Q: What does r2SCAN give for the (110) facet of Au3Cu2Ge [P4/mmm] (6.6 Å thin film)?
A: The average nearest-neighbor distance ⟨d_NN⟩ is 2.651 Å, the film thickness t from the outermost nuclear positions is 4.891 Å and the minimum atomic pair distance r_min is 2.579 Å.

Q: What does PBEsol give for the (11-20) facet of YMnC2 [P63/mmc] (5.0 Å thin film)?
A: The average nearest-neighbor distance ⟨d_NN⟩ is 1.825 Å, the film thickness t from the outermost nuclear positions is 3.522 Å and the minimum atomic pair distance r_min is 1.342 Å.

Task: estimate the HSE06 result for the (10-10) facet of BaHfS3 [R-3c] (8.1 Å thin film).
Answer: average nearest-neighbor distance ⟨d_NN⟩ 2.516 Å, film thickness t from the outermost nuclear positions 7.983 Å and minimum atomic pair distance r_min 2.315 Å

Q: What does PBEsol give for the (010) facet of V5Mn6Si [Cmmm] (18.0 Å thin film) (remark: doubtful)?
A: The average nearest-neighbor distance ⟨d_NN⟩ is 2.407 Å, the film thickness t from the outermost nuclear positions is 16.08 Å and the minimum atomic pair distance r_min is 2.355 Å.

Task: estimate the PBEsol result for the (110) facet of Fe2PtAu [P4/mmm] (3.8 Å thin film).
Answer: average nearest-neighbor distance ⟨d_NN⟩ 2.545 Å, film thickness t from the outermost nuclear positions 2.038 Å and minimum atomic pair distance r_min 2.497 Å

Task: estimate the r2SCAN result for the (110) facet of zincblende CuI (6.3 Å thin film).
Answer: average nearest-neighbor distance ⟨d_NN⟩ 2.554 Å, film thickness t from the outermost nuclear positions 4.670 Å and minimum atomic pair distance r_min 2.543 Å

Q: What does PBEsol give for a (001) film of CaPd2Sn (about 11 Å thick (on the ordered crystal's own axes), with Cd for the outermost Ca)?
A: The average nearest-neighbor distance ⟨d_NN⟩ is 2.753 Å, the distance between the outermost atomic planes is 8.095 Å and the first-neighbor distance from a substitutional site to the film's host atoms is 2.726 Å.

Task: estimate the r2SCAN result for the (100) facet of LaAgCuGe2 [I-4m2] (6.4 Å thin film).
Answer: average nearest-neighbor distance ⟨d_NN⟩ 2.643 Å, film thickness t from the outermost nuclear positions 4.799 Å and minimum atomic pair distance r_min 2.479 Å

Task: estimate the PBEsol result for a (10-10)-oriented slab of Ca3RhIn3Ge2 (film thickness ~13 Å, plane indexed on the ordered lattice, Y replacing the outermost Ca atoms).
Answer: average nearest-neighbor distance ⟨d_NN⟩ 2.835 Å, distance between the outermost atomic planes 11.01 Å and first-neighbor distance from a substitutional site to the film's host atoms 2.735 Å

Q: What does r2SCAN give for the (001) facet of Pd3Ag2Sn [P2/m] (6.9 Å thin film)?
A: The average nearest-neighbor distance ⟨d_NN⟩ is 2.761 Å, the film thickness t from the outermost nuclear positions is 4.680 Å and the minimum atomic pair distance r_min is 2.733 Å.

Q: What does r2SCAN give for the (110) surface of Rb2SiF6 [Fm-3m] (5.9 Å film)?
A: The average nearest-neighbor distance ⟨d_NN⟩ is 1.956 Å, the film thickness t from the outermost nuclear positions is 5.083 Å and the minimum atomic pair distance r_min is 1.681 Å.

Task: estimate the HSE06 result for the (010) facet of Sr2SnO2S2 [C2/m] (5.7 Å thin film).
Answer: average nearest-neighbor distance ⟨d_NN⟩ 2.251 Å, film thickness t from the outermost nuclear positions 4.848 Å and minimum atomic pair distance r_min 1.904 Å

Q: What does PBEsol give for a (110)-oriented slab of TiNbMnRu (t ≈ 9 Å, outermost Mn atoms replaced with Re)?
A: The average nearest-neighbor distance ⟨d_NN⟩ is 2.589 Å, the distance between the outermost atomic planes is 6.564 Å and the first-neighbor distance from a substitutional site to the film's host atoms is 2.571 Å.

Q: What does PBEsol give for the (010) facet of VW2Si6 [Immm] (11.7 Å thin film)?
A: The average nearest-neighbor distance ⟨d_NN⟩ is 2.535 Å, the film thickness t from the outermost nuclear positions is 10.30 Å and the minimum atomic pair distance r_min is 2.465 Å.

Task: estimate the r2SCAN result for the (100) facet of Sc2In3 [P4/m] (17.7 Å thin film).
Answer: average nearest-neighbor distance ⟨d_NN⟩ 3.050 Å, film thickness t from the outermost nuclear positions 16.96 Å and minimum atomic pair distance r_min 2.979 Å

Task: estimate the r2SCAN+D3(BJ) result for a 2D form of Ag2RhCl6 [R-3] (2 layers thick).
Answer: average nearest-neighbor distance ⟨d_NN⟩ 2.413 Å, distance between the outermost atomic planes 8.198 Å and average spacing between neighboring layers 5.484 Å